We ran r2SCAN on an Al0.5Hf0.5O1.07N0.46 gate dielectric on 4H-SiC (remark: a learned potential made the glass) and found that its density of the insulating layer is 6.771 g/cm^3 and its relative permittivity of the insulating film at optical frequencies is 4.158. We ran r2SCAN on a Ta0.9Al0.1O2.4 gate dielectric on Ge (remark: a learned potential made the glass; this method failed its lab check) and found that its density of the insulating layer is 6.533 g/cm^3 and its relative permittivity of the insulating film at optical frequencies is 3.785. When a HfxSi1−xO2 (x = 0.6) gate dielectric on GaAs is calculated with r2SCAN (remark: a learned potential made the glass; this method failed its lab check), the density of the insulating layer is 5.675 g/cm^3 and the relative permittivity of the insulating film at optical frequencies is 3.046. We ran r2SCAN on an AlBO3 gate dielectric on InGaP2 (remark: a learned potential made the glass; this method failed its lab check) and found that its density of the insulating layer is 2.265 g/cm^3 and its relative permittivity of the insulating film at optical frequencies is 2.307. When a Mg0.7Si0.3O1.3 gate dielectric on 4H-SiC is calculated with r2SCAN (remark: a learned potential made the glass), the density of the insulating layer is 2.801 g/cm^3 and the relative permittivity of the insulating film at optical frequencies is 2.596. We ran r2SCAN on amorphous Ta0.8Ba0.2O2.2 on 4H-SiC (remark: a learned potential made the glass) and found that its density of the insulating layer is 6.720 g/cm^3 and its relative permittivity of the insulating film at optical frequencies is 3.688. We ran r2SCAN on amorphous Be0.7Sr0.3O1 on GaN (remark: a learned potential made the glass) and found that its density of the insulating layer is 3.394 g/cm^3 and its relative permittivity of the insulating film at optical frequencies is 2.820. When a TaO1.52N0.65 gate dielectric on MoS2 monolayer is calculated with r2SCAN (remark: a learned potential made the glass; this method failed its lab check), the density of the insulating layer is 7.720 g/cm^3 and the relative permittivity of the insulating film at optical frequencies is 5.346. We ran r2SCAN on a Ta0.8Ba0.2O2.2 gate dielectric on SiGe3 (remark: a learned potential made the glass; this method failed its lab check) and found that its density of the insulating layer is 6.720 g/cm^3 and its relative permittivity of the insulating film at optical frequencies is 3.688. When an Y0.7Ta0.3O1.31N0.33 gate dielectric on MoS2 monolayer is calculated with r2SCAN (remark: a learned potential made the glass; this method failed its lab check), the density of the insulating layer is 6.210 g/cm^3 and the relative permittivity of the insulating film at optical frequencies is 4.435. We ran r2SCAN on a SixGe1−xO2 (x = 0.8) gate dielectric on 4H-SiC (remark: a learned potential made the glass) and found that its density of the insulating layer is 2.526 g/cm^3 and its relative permittivity of the insulating film at optical frequencies is 2.203. We ran r2SCAN on amorphous La0.6Si0.4O1.03N0.44 on GaN (remark: a learned potential made the glass) and found that its density of the insulating layer is 5.014 g/cm^3 and its relative permittivity of the insulating film at optical frequencies is 3.985.